Calculated properties

At the phonons alone in PBEsol, at 300 K, with spin-orbit coupling level, B2 TiOs shows an electron-phonon resistivity at room temperature (SOC included) of 4.64 μΩ-cm and an electron λ_mfp (300 K, with SOC) of 50.6 nm.